Calculated properties

[r2SCAN+rVV10] PdHg8As15 (P1): atomic volume = 24.9 Å3/atom
[r²SCAN] SrNi10As6 (Pnma): crystallographic density Dx = 7.58 g/cm³, formation energy with respect to competing phases = -6 meV atom⁻¹, cohesive energy (E_coh) = 4.28 eV atom⁻¹, DOS at EF = 0.51 per eV per atom
[r2SCAN+U] monoclinic BiMnO3 (C2/c): E_form = -1.68 eV atom⁻¹
[r²SCAN] Ba3MgTa2O9 (P63/mmc): crystallographic density Dx = 7.30 g/cm³, formation energy with respect to competing phases = 29 meV atom⁻¹, cohesive energy (E_coh) = 6.57 eV atom⁻¹; vs observed: Ba3MgTa2O9 (hexagonal perovskite, P-3m1): density 7.637 g/cm³ (ceramic, X-ray density)
[r2SCAN+U+rVV10] Ni7TiO16 (P-3m1), (10-12) surface, no spin (remark: perhaps lowered by a distortion): surface energy per unit area = 2.06 J/m2
[r²SCAN] KTiTaO5 (Pnma): calculated minimum direct energy gap = 3.89 eV
[r²SCAN] Pd12PtCu6 (R-3): atomic volume = 14.0 Å3/atom
[G0W0 with spin-orbit coupling] LiIn3As2S2 (P-4m2): calculated electronic band gap = 1.24 eV